LaAg₃Si (lanthanum silver silicide) in I4mm; PET-OMat-S (machine-learned potential); G_VRH: 19.07 GPa; Hill-averaged Young's modulus: 52.74 GPa; Poisson's ratio (Hill): 0.383; isotropic aggregate VP: 3.644 km/s; transverse sound velocity vt of the polycrystalline aggregate: 1.588 km/s; θD from elastic constants: 191.9 K
Al6 As5 Bi2 Ga1 in R3m; PET-MAD-S 1.6 (machine-learned potential); G_VRH: 33.82 GPa; Hill-averaged Young's modulus: 85.16 GPa; single-crystal elastic constant C11: 106.6 GPa; single-crystal elastic constant C12: 36.35 GPa; single-crystal elastic constant C13: 30.19 GPa; single-crystal elastic constant C33: 124.2 GPa
Co2NiGe2 in R3m; PET-OMat-S (machine-learned potential); G_VRH: 48.63 GPa; Hill-averaged Young's modulus: 132.5 GPa; single-crystal elastic constant C11: 297.2 GPa; single-crystal elastic constant C12: 148.4 GPa; single-crystal elastic constant C13: 100.0 GPa; single-crystal elastic constant C33: 199.2 GPa
Ni-Co-In compound NiCo₂In₃ in P4/mmm; r2SCAN (remark: doubtful); G_VRH: 59.08 GPa; Hill-averaged Young's modulus: 153.9 GPa; single-crystal elastic constant C11: 181.1 GPa; single-crystal elastic constant C12: 107.5 GPa; single-crystal elastic constant C13: 101.8 GPa; single-crystal elastic constant C33: 185.5 GPa
Ba1 Mn1 O1 S1 in P2₁/m; PET-OMat-S (machine-learned potential); G_VRH: 28.84 GPa; Hill-averaged Young's modulus: 72.88 GPa; Γ-point frequency of the computational cell's topmost phonon branch: 589.0 cm^-1; Poisson's ratio (Hill): 0.263; isotropic aggregate VP: 4.398 km/s; transverse sound velocity vt of the polycrystalline aggregate: 2.493 km/s
Au3 Nb1 S1 Se2 Te1 in Cm; PET-OMat-S+D3(BJ) (machine-learned potential); G_VRH: 15.63 GPa; Hill-averaged Young's modulus: 40.13 GPa; Γ-point frequency of the computational cell's topmost phonon branch: 353.6 cm^-1; alloy formation enthalpy from the R3m parent compounds Au₃NbSe₃Te and Au₃NbS₃Te: -0.888 meV/atom; Poisson's ratio (Hill): 0.284; isotropic aggregate VP: 2.589 km/s
Ti-Co-Ir-Al compound TiCoIrAl in Pmmm; PET-OMat-S (machine-learned potential); G_VRH: 80.34 GPa; Hill-averaged Young's modulus: 210.9 GPa; Poisson's ratio (Hill): 0.312; isotropic aggregate VP: 5.453 km/s; transverse sound velocity vt of the polycrystalline aggregate: 2.848 km/s; θD from elastic constants: 396.8 K
ordered Na₀.₅K₁.₅S in P4̄m2; MACE-MPA-0 (machine-learned potential); G_VRH: 7.82 GPa; Hill-averaged Young's modulus: 20.30 GPa; single-crystal elastic constant C11: 29.78 GPa; single-crystal elastic constant C12: 17.06 GPa; single-crystal elastic constant C13: 7.35 GPa; single-crystal elastic constant C33: 28.99 GPa
LaRhPt in Imma; MACE-MPA-0 (machine-learned potential); G_VRH: 37.79 GPa; Hill-averaged Young's modulus: 103.8 GPa; Poisson's ratio (Hill): 0.373; isotropic aggregate VP: 3.902 km/s; transverse sound velocity vt of the polycrystalline aggregate: 1.754 km/s; θD from elastic constants: 218.2 K
BaRu2O6 in P-31m; SevenNet-l3i5 (machine-learned potential); G_VRH: 29.73 GPa; Hill-averaged Young's modulus: 79.66 GPa; single-crystal elastic constant C11: 176.6 GPa; single-crystal elastic constant C12: 102.0 GPa; single-crystal elastic constant C13: 52.29 GPa; single-crystal elastic constant C33: 77.44 GPa
Al2 As3 B4 P3 in Cm; PET-OMat-S (machine-learned potential); G_VRH: 68.35 GPa; Hill-averaged Young's modulus: 168.2 GPa; Γ-point frequency of the computational cell's topmost phonon branch: 717.3 cm^-1; alloy formation enthalpy from the P3m1 parent compounds AlB₂As₃ and AlB₂P₃: 7.468 meV/atom; Poisson's ratio (Hill): 0.231; empirically estimated Vickers hardness: 10.32 GPa
Sc₅InGaN₇ (scandium indium gallium nitride) in R3m; PET-OMat-S+D3(BJ) (machine-learned potential); G_VRH: 114.7 GPa; Hill-averaged Young's modulus: 289.2 GPa; single-crystal elastic constant C11: 388.6 GPa; single-crystal elastic constant C12: 123.7 GPa; single-crystal elastic constant C13: 100.4 GPa; single-crystal elastic constant C33: 386.6 GPa
P1 Pd2 Si1 Sr1 in I4mm; PET-OMAD-S (machine-learned potential); G_VRH: 51.84 GPa; Hill-averaged Young's modulus: 134.3 GPa; single-crystal elastic constant C11: 173.4 GPa; single-crystal elastic constant C12: 61.84 GPa; single-crystal elastic constant C13: 85.13 GPa; single-crystal elastic constant C33: 177.3 GPa
LiHfIrGe (lithium hafnium iridium germanide) in F4̄3m; PET-MAD-S 1.6 (machine-learned potential); G_VRH: 55.81 GPa; Hill-averaged Young's modulus: 149.5 GPa; single-crystal elastic constant C11: 193.8 GPa; single-crystal elastic constant C12: 135.3 GPa; single-crystal elastic constant C44: 85.84 GPa; Poisson's ratio (Hill): 0.339
Nb-V-Al compound Nb₅VAl₂ in I4/mmm; PET-OMat-S (machine-learned potential); G_VRH: 48.71 GPa; Hill-averaged Young's modulus: 131.8 GPa; Γ-point frequency of the computational cell's topmost phonon branch: 298.3 cm^-1; alloy formation enthalpy from the P4/mmm parent compounds V₃Al and Nb₃Al: 25.62 meV/atom; Poisson's ratio (Hill): 0.353; isotropic aggregate VP: 5.579 km/s
Au2ZnSiS2Se2 in C2; MACE-MPA-0 (machine-learned potential); G_VRH: 12.86 GPa; Hill-averaged Young's modulus: 35.23 GPa; Poisson's ratio (Hill): 0.370; isotropic aggregate VP: 3.118 km/s; transverse sound velocity vt of the polycrystalline aggregate: 1.417 km/s; θD from elastic constants: 167.3 K
Cl1 F1 Gd1 I1 in R3m; HSE06+D3(BJ); G_VRH: 18.70 GPa; Hill-averaged Young's modulus: 47.91 GPa; single-crystal elastic constant C11: 107.6 GPa; single-crystal elastic constant C12: 47.35 GPa; single-crystal elastic constant C13: 11.53 GPa; single-crystal elastic constant C33: 35.94 GPa
Zn5S2SeTe2 in I-4m2; Stillinger-Weber (force field); G_VRH: 33.14 GPa; Hill-averaged Young's modulus: 88.11 GPa; single-crystal elastic constant C11: 153.8 GPa; single-crystal elastic constant C12: 56.78 GPa; single-crystal elastic constant C13: 65.48 GPa; single-crystal elastic constant C33: 102.5 GPa
YScP₂ (yttrium scandium phosphide) in P4/mmm; LDA; G_VRH: 65.89 GPa; Hill-averaged Young's modulus: 162.3 GPa; Γ-point frequency of the computational cell's topmost phonon branch: 346.9 cm^-1; alloy formation enthalpy from the Fm3̄m parent compounds ScP and YP: 53.97 meV/atom; Poisson's ratio (Hill): 0.232; isotropic aggregate VP: 6.762 km/s
ordered RbTa₀.₅Nb₀.₅O₃ in Amm2; MACE-MPA-0+D3(BJ) (machine-learned potential); G_VRH: 54.01 GPa; Hill-averaged Young's modulus: 138.6 GPa; Poisson's ratio (Hill): 0.283; isotropic aggregate VP: 5.221 km/s; transverse sound velocity vt of the polycrystalline aggregate: 2.870 km/s; θD from elastic constants: 398.1 K
Al1 As2 Ga2 P1 in P3m1; PET-OMat-S (machine-learned potential); G_VRH: 41.37 GPa; Hill-averaged Young's modulus: 102.8 GPa; single-crystal elastic constant C11: 129.4 GPa; single-crystal elastic constant C12: 39.46 GPa; single-crystal elastic constant C13: 30.60 GPa; single-crystal elastic constant C33: 137.9 GPa
Ge1 Hf1 O4 in Pmmm; PET-OMat-S (machine-learned potential); G_VRH: 72.63 GPa; Hill-averaged Young's modulus: 193.8 GPa; Poisson's ratio (Hill): 0.334; isotropic aggregate VP: 6.173 km/s; transverse sound velocity vt of the polycrystalline aggregate: 3.082 km/s; θD from elastic constants: 457.3 K
Cu-Ga-Sn compound CuGaSn in F4̄3m; PET-OMAD-S (machine-learned potential); G_VRH: 15.45 GPa; Hill-averaged Young's modulus: 43.29 GPa; single-crystal elastic constant C11: 103.3 GPa; single-crystal elastic constant C12: 57.80 GPa; single-crystal elastic constant C44: 11.86 GPa; Poisson's ratio (Hill): 0.401
Ag1 K3 O2 Rb2 Te1 in Pmm2; MACE-MPA-0 (machine-learned potential); G_VRH: 10.70 GPa; Hill-averaged Young's modulus: 27.58 GPa; Γ-point frequency of the computational cell's topmost phonon branch: 524.1 cm^-1; alloy formation enthalpy from the P4/mmm parent compounds Rb₅AgO₂Te and K₅AgO₂Te: 1.666 meV/atom; Poisson's ratio (Hill): 0.288; isotropic aggregate VP: 3.375 km/s